DFT results

Within r²SCAN, zinc pyrophosphate (P1̄, triclinic) is found to have a single-crystal elastic constant C24 of -6.8 GPa, a single-crystal elastic constant C25 of 15.7 GPa, a single-crystal elastic constant C26 of 24.8 GPa, a single-crystal elastic constant C34 of 3.0 GPa, a single-crystal elastic constant C35 of 38.1 GPa and a single-crystal elastic constant C36 of 25.2 GPa.
Within r2SCAN+rVV10 shifted to the HSE06 gap, sodium diselenide (P6₃/mmc, hexagonal) is found to have an index of refraction at 589 nm for light polarized perpendicular to the c-axis of 1.97 and a refractive index n_c at 589 nm of 3.03.